Computed values

1. alpha-CuAgPO<sub>4</sub>: r²SCAN rms displacement at 298 K (Ag, a) 0.111 Å, rms displacement at 298 K (Ag, b) 0.137 Å, rms displacement at 298 K (Ag, c) 0.119 Å, rms displacement at 298 K (Cu, a) 0.112 Å, rms displacement at 298 K (Cu, b) 0.079 Å, rms displacement at 298 K (Cu, c) 0.107 Å
2. InGa2As3 (Cc), electrons: HSE06+SOC highest power factor over relaxation time (with a coefficient of at least 100 microvolt per K, 600 K) 2.4 ×10¹⁰ W/(m K² s)
3. MgAg<sub>2</sub>O<sub>4</sub> (I4<sub>1</sub>/a): r²SCAN energy of formation -0.85 eV per atom
4. CaNi<sub>3</sub>P<sub>4</sub>O<sub>14</sub> (P2<sub>1</sub>/c), at 300 K: r²SCAN+U cubic forces at classical thermal displacements percent of harmonic 13, four phonon percent of heat carrying phonons scattering 8, tunnelling percent of conductivity 16
5. Zr<sub>2</sub>BaLiF<sub>11</sub> (I4/m), free holes: HSE06+SOC (remark: The holes are so heavy that they may hop rather than move in bands, which the calculation assumes) highest power factor over relaxation time (300 K) 5.4 ×10¹⁰ W/(m K² s), highest power factor over relaxation time (600 K) 4.8 ×10¹⁰ W/(m K² s), highest power factor over relaxation time (900 K) 4.5 ×10¹⁰ W/(m K² s)
6. Al<sub>6</sub>CuBa (P4/mmm): r²SCAN plasma energy 4.6 eV, root mean square Fermi speed 0.72 ×10⁶ m/s, states of both spins at Fermi level 0.31 per eV per atom, electron phonon coupling lambda 0.34, transport electron phonon coupling 0.35, phonon energy below which half of the transport coupling lies 22 meV
7. IrSiTe (P2<sub>1</sub>/c), at 600 K: r²SCAN cubic forces at classical thermal displacements percent of harmonic 17, four phonon percent of heat carrying phonons scattering 5, tunnelling percent of conductivity 1
8. SrZnSb (C2/m), at 600 K: r²SCAN+rVV10 lattice thermal conductivity within one 100 nm grain (a) 1.2 W/(m K), lattice thermal conductivity within one 100 nm grain (b) 0.97 W/(m K), lattice thermal conductivity within one 100 nm grain (c) 0.66 W/(m K)